Relaxed structures from a DFT study of an O vacancy near the interface of SiO2 on the polar faces of Al0.25Ga0.75N

They can include metastable forms and reference structures, such as a clean host or a free molecule. Learned potentials proposed many of the starting structures, and made any amorphous part.

A reaction's end (Al20Ga59H7N75O72Si33, charge +1), relaxed in r2SCAN:
266
Lattice="11.4786 0 0 -0.4415 11.4701 0 0.8757 -0.6175 24.9292" pbc="T T T"
N 8.507 7.185 0.487
N 2.315 8.842 0.456
N 4.635 11.082 0.583
N 9.425 4.165 0.681
N 6.256 4.905 0.747
N 3.312 5.723 0.728
N 0.18 6.452 0.717
N 5.432 7.95 0.69
N 10.773 9.575 0.842
N 7.801 10.347 0.842
N 1.895 0.424 0.864
N 10.393 1.141 0.931
N 7.245 1.916 0.865
N 1.054 3.398 0.851
N 4.153 2.703 0.954
Ga 10.313 7.722 1.238
Ga 4.112 9.317 1.227
Ga 3.761 0.859 1.324
Ga 11.175 4.705 1.35
Ga 8.05 5.413 1.255
Ga 1.941 7.038 1.286
Ga 7.236 8.531 1.308
Al 1.072 10.072 1.292
Ga 6.804 0.099 1.355
Ga 9.033 2.404 1.413
Ga 2.807 3.98 1.436
Al 5.038 6.186 1.384
Al 9.505 10.864 1.444
Al 0.613 1.664 1.469
Ga 5.928 3.18 1.502
N 8.066 5.456 3.241
N 10.308 7.73 3.216
N 4.136 9.239 3.229
N 1.132 9.991 3.206
N 6.8 0.097 3.304
N 3.753 0.862 3.294
N 0.656 1.652 3.329
N 11.202 4.698 3.292
N 5.036 6.229 3.285
N 2.003 7.023 3.267
N 7.19 8.494 3.258
N 9.479 10.803 3.315
N 9.006 2.414 3.355
N 5.936 3.213 3.412
N 2.836 4.005 3.368
Ga 1.978 0.334 3.888
Ga 10.356 1.132 3.942
Ga 9.426 4.22 3.931
Al 6.352 4.983 3.92
Al 3.291 5.756 3.918
Ga 0.197 6.488 3.886
Ga 8.549 7.229 3.889
Al 5.455 7.999 3.872
Al 2.415 8.77 3.894
Ga 10.816 9.509 3.874
Ga 7.694 10.285 3.913
Ga 4.602 11.029 3.932
Ga 7.239 1.883 3.966
Ga 4.149 2.663 3.955
Ga 1.061 3.443 3.959
N 1.976 0.341 5.831
N 6.37 4.973 5.814
N 3.266 5.763 5.821
N 8.572 7.248 5.842
N 5.455 8.035 5.79
N 2.45 8.747 5.825
N 10.823 9.517 5.825
N 10.361 1.12 5.878
N 7.229 1.844 5.9
N 4.147 2.656 5.897
N 1.032 3.449 5.89
N 9.488 4.225 5.878
N 0.235 6.454 5.863
N 7.669 10.319 5.868
N 4.637 11.012 5.906
Al 1.972 6.997 6.442
Al 6.813 0.094 6.478
Ga 3.729 0.847 6.49
Ga 0.666 1.627 6.484
Ga 9.017 2.41 6.451
Ga 5.936 3.188 6.488
Ga 2.814 3.967 6.472
Al 11.228 4.703 6.475
Ga 8.124 5.468 6.518
Ga 5.05 6.24 6.488
Ga 10.353 7.741 6.463
Ga 7.233 8.514 6.475
Al 4.181 9.258 6.474
Ga 1.106 10.036 6.476
Ga 9.476 10.784 6.453
N 6.824 0.11 8.377
N 0.712 1.574 8.429
N 9.013 2.399 8.368
N 5.907 3.216 8.444
N 2.845 3.929 8.411
N 11.239 4.671 8.369
N 1.988 6.988 8.354
N 10.343 7.759 8.409
N 7.218 8.487 8.435
N 4.235 9.227 8.419
N 1.133 10.095 8.448
N 9.495 10.77 8.397
N 3.705 0.887 8.451
N 8.085 5.444 8.475
N 5.11 6.223 8.474
Ga 10.36 1.13 8.933
Al 4.152 2.68 8.943
Ga 7.255 1.909 9.029
Ga 9.466 4.166 9.033
Ga 3.317 5.696 9.046
Ga 0.189 6.467 8.978
Ga 2.421 8.771 8.992
Ga 7.71 10.283 9.006
Ga 4.622 11.079 9
Al 1.999 0.361 9.113
Ga 1.075 3.379 9.076
Al 6.368 4.937 9.119
Ga 8.582 7.239 9.097
Al 5.531 7.963 9.078
Ga 10.847 9.523 9.066
N 10.334 1.162 10.826
N 4.115 2.719 10.775
N 0.243 6.503 10.906
N 7.286 1.906 10.988
N 1.022 3.277 11.04
N 9.481 4.094 10.952
N 3.259 5.729 11.028
N 8.606 7.236 11.037
N 5.509 8.002 11.041
N 2.469 8.732 11.005
N 10.893 9.555 11.043
N 7.763 10.297 10.95
N 4.61 11.039 11.001
N 2.02 0.372 11.088
N 6.361 4.908 11.079
Al 1.958 6.979 11.297
Al 4.207 9.269 11.297
Ga 9.548 10.851 11.367
Ga 3.837 0.997 11.544
Ga 11.25 4.677 11.535
Ga 6.868 0.115 11.577
Al 0.542 1.486 11.632
Al 9.048 2.355 11.576
Ga 5.846 3.068 11.56
Ga 8.198 5.405 11.631
Ga 2.791 3.886 11.655
Ga 10.387 7.743 11.747
Ga 7.327 8.532 11.712
Ga 5.039 6.183 11.78
Ga 1.164 10.047 11.801
O 5.007 1.925 13.015
O 11.466 0.624 13.118
H 2.848 3.825 13.175
O 6.839 -0.133 13.345
O 9.222 1.966 13.258
O 11.388 5.151 13.28
H 10.499 7.87 13.266
O 8.67 5.274 13.362
O 7.408 8.863 13.506
O 5.019 6.016 13.61
O 1.597 9.652 13.554
Si 10.14 0.907 14.059
Si 10.058 5.242 14.166
Si 7.306 10.322 14.194
O 3.285 7.749 14.343
O 8.844 10.973 14.283
Si 5.106 2.274 14.614
O 6.297 3.402 14.702
Si 2.6 9.179 14.703
O 3.817 10.257 14.814
Si 4.104 6.423 14.87
O 3.651 2.779 15.113
O 10.063 3.975 15.16
O 2.938 5.321 15.197
O 10.068 6.538 15.178
O 10.674 1.464 15.486
O 5.462 1.021 15.564
O 1.087 3.332 15.634
O 6.433 10.247 15.6
Si 2.621 3.835 15.769
O 7.653 5.625 15.811
Si 4.954 10.896 15.789
Si 11.015 2.979 15.964
Si 7.014 4.115 15.979
Si 8.853 6.677 16.213
O 1.926 8.971 16.189
O 4.935 6.693 16.285
O 8.532 8.283 16.393
O 8.031 3.064 16.662
O 10.929 9.424 16.81
O 5.8 4.344 17.038
O 2.88 3.852 17.349
Si 9.36 9.343 17.295
O 4.362 10.625 17.302
Si 0.873 8.921 17.398
O 10.535 3.109 17.527
O 8.623 10.779 17.467
Si 5.481 5.834 17.592
O 9.354 6.234 17.695
H 2.378 10.672 17.835
Si 8.967 3.02 17.99
O 1.53 10.43 18.275
O 6.814 6.325 18.429
O 8.735 1.62 18.745
Si 3.021 4.683 18.701
O 4.292 5.689 18.678
Si 5.232 -0.411 18.819
O 6.804 -0.161 18.815
Si 8.387 0.062 18.765
O 9.567 8.848 18.828
O 1.72 5.661 18.875
Si 8.318 5.817 18.875
O 8.47 4.202 18.996
O 4.42 0.975 19.104
Si 1.247 7.172 19.231
O 3.238 3.493 19.782
O 4.342 9.821 19.78
Si 1.621 -0.362 19.867
O 2.505 7.925 19.917
O 2.034 1.181 19.959
O 11.117 10.743 19.961
Si 3.515 1.93 20.083
Si 9.767 9.833 20.106
O 8.55 10.874 20.129
O 11.461 6.984 20.234
O 8.801 6.499 20.256
Si 3.215 9.139 20.731
O 2.063 10.286 20.906
Si 10.057 7.161 21.035
O 9.875 8.764 21.286
O 4.296 1.944 21.486
O 5.77 -0.222 22.06
O 3.63 8.618 22.197
O 10.05 6.489 22.526
Si 5.232 1.199 22.574
O 5.364 4.219 23.224
O 1.566 7.321 23.247
O 6.119 8.666 23.16
O 6.445 1.966 23.331
O 11.474 4.325 23.266
O 2.767 4.705 23.347
O 10.235 1.937 23.366
O 8.792 4.121 23.384
O 7.384 6.273 23.397
O 8.213 -0.55 23.543
O 1.556 0.853 23.463
Ga 6.02 10.413 23.513
O 4.666 6.635 23.553
O 8.719 8.343 23.587
Si 2.731 8.366 23.564
O 10.344 10.362 23.593
O 4.13 0.697 23.722
Ga 7.028 3.74 23.728
Ga 1.21 5.581 23.699
Si 8.942 6.754 23.686
O 2.074 9.866 23.664
Si 10.225 3.48 23.794
Si 6.143 7.264 23.845
Ga 11.293 0.603 23.894
Si 4.214 5.089 23.858
Si 2.737 -0.047 24.036
Si 8.873 9.875 23.999
H 8.089 1.271 24.768
H 1.963 2.775 24.755
H 11.595 9.047 24.75
H 5.113 2.124 24.87

A reaction's end (Al20Ga59H7N75O72Si33, charge +1), relaxed in HSE06:
266
Lattice="11.4786 0 0 -0.4415 11.4701 0 0.8757 -0.6175 24.9292" pbc="T T T"
N 2.239 8.716 0.339
N 8.421 7.129 0.506
N 9.359 4.098 0.631
N 0.118 6.399 0.59
N 4.575 10.979 0.559
N 6.196 4.809 0.719
N 3.267 5.632 0.682
N 5.364 7.844 0.673
N 1.822 0.284 0.785
N 7.179 1.833 0.847
N 0.99 3.311 0.799
N 10.698 9.48 0.799
N 7.727 10.243 0.819
N 10.327 1.063 0.89
N 4.077 2.601 0.914
Ga 7.977 5.331 1.236
Ga 1.891 6.935 1.229
Ga 10.226 7.644 1.207
Ga 4.059 9.221 1.193
Al 0.996 9.956 1.228
Ga 6.743 0.017 1.333
Ga 3.682 0.756 1.269
Ga 11.108 4.619 1.296
Ga 7.154 8.452 1.319
Al 0.555 1.559 1.405
Ga 8.969 2.325 1.372
Ga 2.746 3.883 1.393
Al 4.984 6.087 1.366
Al 9.434 10.786 1.403
Ga 5.854 3.086 1.479
N 1.058 9.905 3.144
N 3.674 0.788 3.241
N 11.129 4.636 3.227
N 7.988 5.385 3.212
N 1.926 6.944 3.197
N 10.231 7.649 3.168
N 7.108 8.425 3.246
N 4.057 9.161 3.18
N 6.726 0.031 3.275
N 0.59 1.578 3.268
N 8.932 2.351 3.309
N 2.765 3.935 3.318
N 4.963 6.153 3.254
N 9.397 10.733 3.271
N 5.86 3.144 3.384
Ga 1.905 0.259 3.84
Ga 0.121 6.419 3.848
Al 2.337 8.692 3.845
Ga 10.734 9.438 3.821
Ga 10.281 1.067 3.886
Ga 7.167 1.82 3.943
Ga 4.076 2.59 3.919
Ga 0.989 3.374 3.905
Ga 9.35 4.152 3.897
Al 6.275 4.91 3.906
Al 3.22 5.682 3.882
Ga 8.466 7.157 3.87
Al 5.374 7.923 3.85
Ga 7.612 10.221 3.894
Ga 4.525 10.964 3.889
N 1.893 0.289 5.785
N 10.27 1.072 5.815
N 0.954 3.402 5.833
N 9.4 4.172 5.838
N 6.282 4.923 5.795
N 3.191 5.704 5.779
N 0.146 6.403 5.809
N 8.477 7.194 5.813
N 5.37 7.974 5.752
N 2.361 8.682 5.764
N 10.726 9.46 5.763
N 7.577 10.265 5.839
N 7.147 1.801 5.873
N 4.071 2.602 5.854
N 4.552 10.962 5.851
Ga 3.656 0.8 6.448
Ga 0.564 1.583 6.423
Ga 8.936 2.357 6.434
Ga 2.741 3.91 6.438
Al 11.14 4.65 6.426
Al 1.888 6.928 6.394
Ga 10.256 7.691 6.423
Al 4.099 9.204 6.416
Ga 1.009 9.974 6.404
Ga 9.386 10.742 6.402
Al 6.725 0.05 6.452
Ga 5.85 3.144 6.481
Ga 8.033 5.416 6.503
Ga 4.969 6.196 6.489
Ga 7.133 8.462 6.467
N 6.726 0.09 8.342
N 11.142 4.634 8.306
N 1.894 6.917 8.292
N 4.138 9.19 8.325
N 9.392 10.745 8.33
N 3.63 0.856 8.408
N 0.594 1.557 8.359
N 8.929 2.362 8.351
N 5.818 3.203 8.436
N 2.78 3.884 8.375
N 10.228 7.723 8.362
N 7.1 8.451 8.424
N 1.015 10.04 8.365
N 7.987 5.408 8.455
N 5.023 6.208 8.479
Al 1.888 0.331 8.938
Ga 10.258 1.076 8.938
Ga 0.079 6.429 8.912
Ga 2.344 8.714 8.872
Ga 7.162 1.896 9.026
Al 4.083 2.652 8.954
Ga 0.996 3.366 9.005
Ga 9.374 4.14 9.009
Ga 3.243 5.65 9.032
Ga 10.703 9.496 9.004
Ga 7.617 10.257 8.963
Ga 4.538 11 8.963
Ga 8.467 7.203 9.089
Al 5.396 7.972 9.122
Al 6.279 4.921 9.16
N 10.258 1.109 10.839
N 4.056 2.669 10.817
N 11.596 6.468 10.829
N 2.318 8.664 10.819
N 1.899 0.337 10.872
N 0.97 3.298 10.943
N 9.397 4.101 10.92
N 7.656 10.29 10.873
N 4.512 10.998 10.945
N 7.21 1.926 10.973
N 3.175 5.7 11.019
N 8.491 7.226 11.03
N 10.739 9.548 10.991
N 6.273 4.924 11.139
N 5.335 8.062 11.089
Al 1.836 6.923 11.172
Ga 3.687 0.896 11.28
Ga 1.07 10.007 11.352
Ga 6.763 0.112 11.476
Al 0.511 1.538 11.481
Al 8.992 2.364 11.546
Ga 11.167 4.652 11.508
Ga 9.39 10.834 11.518
Al 3.949 9.299 11.608
Ga 5.778 3.074 11.693
Ga 2.712 3.862 11.687
Ga 8.138 5.397 11.698
Ga 10.286 7.714 11.704
Ga 7.195 8.55 11.664
Ga 4.94 6.235 11.828
O 11.785 0.999 13.114
O 2.97 9.65 13.068
O 6.998 0.038 13.24
O 9.394 2.205 13.225
H 2.734 3.794 13.218
O 11.424 5.134 13.232
H 10.537 7.86 13.213
O 5.089 2.338 13.271
O 8.76 5.315 13.4
O 7.553 9.015 13.408
O 9.16 11.111 13.627
O 4.889 6.337 13.664
Si 10.393 1.155 13.915
Si 7.572 10.517 13.973
Si 10.154 5.264 14.205
Si 3.221 9.5 14.676
Si 5.268 2.54 14.869
O 4.602 10.271 14.899
O 6.47 3.649 14.96
Si 4.197 6.56 15.108
O 3.365 7.953 15.071
O 10.233 6.583 15.185
O 10.261 4.051 15.269
O 10.772 1.53 15.441
O 3.059 5.422 15.366
O 2.007 10.138 15.543
O 7.126 10.682 15.52
O 3.901 3.005 15.647
O 5.747 1.213 15.666
Si 6.023 -0.359 15.855
O 1.277 3.353 15.865
O 7.929 5.683 16.035
Si 11.179 3.002 16.053
Si 2.733 4.033 16.131
Si 7.255 4.198 16.248
O 5.224 6.656 16.41
Si 9.153 6.743 16.358
O 11.037 9.97 16.5
O 8.889 8.349 16.561
O 8.233 3.061 16.851
Si 1.139 9.778 16.873
H 1.4 8.389 17.267
Si 9.711 9.523 17.328
O 5.217 10.624 17.346
O 6.104 4.407 17.378
O 10.719 3.03 17.619
O 2.68 4.443 17.714
O 8.783 10.797 17.7
Si 5.77 5.935 17.78
O 9.675 6.262 17.819
O 1.581 10.745 18.125
Si 9.184 2.985 18.164
O 7.127 6.434 18.581
O 10.288 9.018 18.772
O 4.578 5.896 18.873
Si 5.217 10.927 18.918
O 8.977 1.62 18.996
Si 8.615 5.848 18.971
Si 8.698 0.035 19.07
O 8.748 4.235 19.125
Si 3.445 4.763 19.093
O 4.763 0.772 19.178
O 7.153 -0.216 19.355
O 4.071 3.358 19.535
Si 1.924 -0.212 19.658
O 4.67 9.585 19.693
O 2.324 1.354 19.79
Si 3.871 1.841 19.989
O 2.544 7.977 20.188
Si 10.306 9.843 20.169
O 11.508 10.911 20.244
O 2.534 5.365 20.329
O 8.995 10.762 20.314
O 9.088 6.537 20.357
O 11.771 6.524 20.716
Si 3.462 9.238 20.692
O 2.496 10.517 20.696
Si 1.872 6.711 20.892
Si 10.329 7.065 21.213
O 10.411 8.674 21.283
O 4.358 1.883 21.524
O 5.822 -0.301 22.045
O 3.816 8.774 22.224
Si 5.219 1.074 22.585
O 10.146 6.44 22.724
O 1.937 7.031 22.656
O 11.448 4.125 23.185
O 5.38 4.211 23.163
O 6.151 8.571 23.187
O 8.738 4.012 23.327
O 2.762 4.564 23.336
O 1.51 0.713 23.426
O 10.144 1.817 23.359
O 6.354 1.871 23.427
O 7.373 6.198 23.4
Si 2.858 8.281 23.438
O 4.605 6.581 23.505
O 8.697 8.29 23.489
Ga 5.997 10.315 23.505
Ga 1.171 5.352 23.649
O 1.951 9.657 23.569
O 10.301 10.261 23.628
O 7.732 10.866 23.566
O 4.088 0.468 23.666
Si 10.153 3.363 23.747
Ga 6.993 3.635 23.708
Si 8.904 6.72 23.718
Ga 11.244 0.508 23.839
Si 4.202 5.006 23.825
Si 6.116 7.163 23.833
Si 2.668 -0.232 23.951
Si 8.817 9.797 23.986
H 1.911 2.663 24.706
H 11.492 8.996 24.715
H 8.015 1.179 24.754
H 5.082 2.024 24.833

A reaction's end (Al20Ga59H7N75O72Si33, charge +1), relaxed in HSE06:
266
Lattice="11.4786 0 0 -0.4415 11.4701 0 0.8757 -0.6175 24.9292" pbc="T T T"
N 2.281 8.814 0.434
N 8.476 7.164 0.483
N 4.599 11.047 0.577
N 9.384 4.139 0.674
N 6.224 4.873 0.733
N 3.281 5.696 0.706
N 0.146 6.424 0.702
N 5.406 7.916 0.676
N 1.014 3.37 0.842
N 10.734 9.547 0.83
N 7.763 10.305 0.827
N 1.859 0.392 0.854
N 10.348 1.113 0.922
N 7.203 1.885 0.859
N 4.115 2.673 0.944
Ga 8.011 5.387 1.246
Ga 10.28 7.694 1.228
Ga 4.073 9.281 1.207
Ga 6.769 0.067 1.344
Ga 3.721 0.828 1.31
Ga 11.136 4.676 1.335
Ga 1.908 7.01 1.263
Ga 7.198 8.496 1.303
Al 1.034 10.042 1.27
Ga 8.989 2.375 1.401
Ga 2.769 3.952 1.416
Al 5.002 6.154 1.366
Al 9.464 10.834 1.433
Al 0.572 1.632 1.452
Ga 5.888 3.151 1.493
N 8.014 5.428 3.229
N 1.953 6.989 3.244
N 10.254 7.697 3.201
N 7.138 8.463 3.244
N 4.085 9.205 3.206
N 1.081 9.959 3.187
N 6.751 0.066 3.29
N 3.704 0.832 3.277
N 0.604 1.621 3.313
N 8.951 2.384 3.34
N 2.787 3.975 3.348
N 11.148 4.668 3.276
N 4.986 6.196 3.264
N 9.42 10.771 3.299
N 5.887 3.184 3.402
Ga 10.76 9.477 3.848
Ga 1.928 0.304 3.865
Ga 10.3 1.102 3.916
Ga 4.1 2.633 3.936
Ga 1.01 3.415 3.934
Ga 9.37 4.188 3.914
Al 6.298 4.954 3.91
Al 3.242 5.725 3.898
Ga 0.144 6.458 3.864
Ga 8.491 7.199 3.881
Al 5.401 7.965 3.852
Al 2.363 8.734 3.868
Ga 7.636 10.252 3.905
Ga 4.55 10.997 3.906
Ga 7.187 1.851 3.957
N 1.914 0.313 5.81
N 10.291 1.087 5.849
N 6.302 4.947 5.805
N 3.211 5.728 5.801
N 0.163 6.424 5.838
N 8.497 7.22 5.832
N 5.392 7.998 5.763
N 2.38 8.709 5.795
N 10.748 9.485 5.795
N 7.166 1.813 5.891
N 4.09 2.622 5.875
N 0.972 3.419 5.864
N 9.418 4.19 5.859
N 7.597 10.282 5.859
N 4.572 10.981 5.871
Ga 0.589 1.598 6.447
Ga 8.956 2.374 6.441
Ga 2.757 3.931 6.443
Al 11.159 4.668 6.44
Al 1.905 6.952 6.407
Ga 10.277 7.713 6.439
Al 4.119 9.224 6.43
Ga 1.031 10 6.427
Ga 9.404 10.754 6.428
Al 6.74 0.06 6.465
Ga 3.675 0.814 6.462
Ga 5.872 3.161 6.474
Ga 8.057 5.437 6.502
Ga 4.989 6.22 6.487
Ga 7.15 8.479 6.48
N 11.157 4.633 8.326
N 1.907 6.926 8.314
N 4.153 9.194 8.345
N 6.733 0.076 8.362
N 3.644 0.85 8.426
N 0.617 1.55 8.39
N 8.95 2.36 8.36
N 5.839 3.197 8.43
N 2.786 3.886 8.381
N 10.247 7.733 8.385
N 7.107 8.449 8.447
N 1.036 10.053 8.392
N 9.407 10.737 8.367
N 8.013 5.413 8.454
N 5.038 6.213 8.483
Ga 10.278 1.075 8.941
Al 4.094 2.647 8.926
Ga 0.091 6.429 8.917
Ga 2.357 8.727 8.889
Al 1.912 0.33 8.995
Ga 7.182 1.877 9.003
Ga 1.007 3.358 9.018
Ga 9.389 4.137 9.01
Ga 3.257 5.649 9.016
Ga 10.743 9.498 9.034
Ga 7.625 10.25 8.981
Ga 4.54 10.997 8.994
Al 6.301 4.92 9.12
Ga 8.485 7.207 9.088
Al 5.397 7.972 9.136
N 10.267 1.086 10.847
N 4.064 2.678 10.775
N 0.128 6.453 10.842
N 2.328 8.654 10.829
N 1.931 0.335 10.946
N 7.232 1.876 10.947
N 9.408 4.077 10.93
N 7.654 10.26 10.904
N 0.967 3.27 10.967
N 3.183 5.683 11.008
N 8.505 7.212 11.032
N 10.784 9.536 11.037
N 4.497 10.974 10.995
N 6.304 4.897 11.077
Al 1.851 6.914 11.144
N 5.315 8.04 11.133
Ga 3.729 0.927 11.354
Ga 6.756 0.087 11.507
Al 0.51 1.502 11.525
Al 8.992 2.333 11.529
Ga 11.179 4.64 11.504
Ga 1.123 9.999 11.502
Ga 9.4 10.798 11.47
Ga 5.81 3.054 11.571
Ga 2.724 3.849 11.643
Ga 8.142 5.38 11.666
Ga 10.301 7.701 11.71
Ga 7.188 8.51 11.672
Al 3.907 9.285 11.654
Ga 4.962 6.173 11.778
O 11.677 0.892 13.135
O 5.181 2.078 13.066
O 2.68 9.627 13.122
O 9.292 2.104 13.224
H 2.766 3.733 13.168
O 11.386 5.132 13.241
H 10.524 7.826 13.229
O 6.889 -0.118 13.277
O 8.701 5.301 13.396
O 7.496 8.887 13.445
O 5.032 5.96 13.606
O 9.043 11.014 13.763
Si 10.271 1.045 13.925
Si 7.464 10.381 14.023
Si 10.098 5.232 14.18
Si 5.275 2.329 14.657
O 3.471 7.697 14.66
Si 3.033 9.231 14.701
O 6.424 3.486 14.852
Si 4.225 6.299 14.951
O 4.298 10.174 14.957
O 3.792 2.729 15.17
O 10.183 3.99 15.21
O 3.018 5.236 15.219
O 10.145 6.527 15.216
O 10.647 1.441 15.451
O 5.706 1.078 15.579
O 1.194 3.213 15.625
O 6.892 10.448 15.556
Si 2.717 3.751 15.791
O 1.902 9.319 15.877
Si 5.368 10.971 15.856
Si 11.114 2.927 15.953
O 7.835 5.562 16.021
Si 7.18 4.046 16.155
O 5.125 6.459 16.337
Si 8.975 6.701 16.282
O 8.641 8.32 16.41
O 8.21 2.959 16.759
O 10.991 9.539 16.774
Si 9.45 9.457 17.216
O 6.032 4.211 17.289
Si 1.061 9.198 17.276
O 2.962 3.819 17.369
O 4.908 10.629 17.361
O 10.713 3.034 17.538
O 8.685 10.802 17.626
Si 5.611 5.71 17.716
O 9.467 6.431 17.834
Si 9.175 2.96 18.061
O 1.551 10.431 18.244
O 6.922 6.273 18.561
Si 3.077 4.659 18.716
O 4.386 5.622 18.75
O 1.812 5.686 18.811
H 9.793 7.866 18.751
O 9.672 8.849 18.809
Si 5.375 -0.367 18.898
O 8.981 1.615 18.921
Si 8.49 0.095 18.955
O 8.715 4.212 19
Si 8.434 5.796 18.951
O 6.922 0.015 19.138
O 4.496 0.986 19.092
Si 1.371 7.222 19.116
Si 1.72 -0.398 19.72
O 3.251 3.478 19.804
O 4.447 9.836 19.804
O 2.082 1.159 19.897
O 2.61 7.926 19.875
O 11.183 10.791 19.996
Si 3.54 1.904 20.055
O 11.555 6.994 20.148
Si 9.931 9.849 20.222
O 8.642 10.767 20.244
O 8.943 6.506 20.309
Si 3.273 9.159 20.701
O 2.116 10.286 20.844
Si 10.237 7.098 21.095
O 10.055 8.703 21.294
O 4.293 1.915 21.477
O 5.756 -0.24 22.084
O 3.62 8.624 22.192
Si 5.204 1.176 22.577
O 10.134 6.459 22.583
O 5.364 4.227 23.197
O 1.557 7.287 23.222
O 6.134 8.637 23.157
O 6.402 1.953 23.345
O 11.469 4.273 23.274
O 2.759 4.688 23.328
O 10.193 1.915 23.362
O 8.775 4.109 23.371
O 7.395 6.263 23.379
O 1.522 0.841 23.487
O 4.658 6.619 23.54
O 8.746 8.32 23.537
Si 2.703 8.351 23.535
Ga 5.992 10.378 23.521
O 8.183 -0.58 23.552
O 10.305 10.35 23.581
O 4.093 0.668 23.715
Ga 7.009 3.715 23.718
Ga 1.199 5.547 23.689
Si 8.948 6.736 23.685
O 2.03 9.842 23.654
Si 10.2 3.455 23.79
Si 4.203 5.075 23.836
Si 6.138 7.234 23.831
Ga 11.258 0.585 23.884
Si 2.701 -0.073 24.027
Si 8.845 9.845 23.994
H 1.918 2.732 24.748
H 11.556 9.026 24.74
H 8.043 1.238 24.765
H 5.085 2.088 24.862
